I4/mmm TiAl3(001) on Cmc21 Bi2GeO5(100)
functional: r2SCAN+rVV10 with HSE06 band edges
remark: this method failed a lab check: a barrier's change between two metals on one substrate
p-type barrier height: 2.12 eV

InAs (111)A/AlSb (111)B interface, lattice match 3
functional: HSE06 hybrid DFT
remark: not checked against measurements
valence band offset (InAs relative to AlSb): -0.21 eV
conduction band offset (InAs relative to AlSb): -1.48 eV
observed: the interface of AlSb with InAs: valence band offset = 0.18 eV (in size, film, strained InAs grown on AlSb, X-ray photoemission spectroscopy), conduction band offset = 1.35 eV (in size)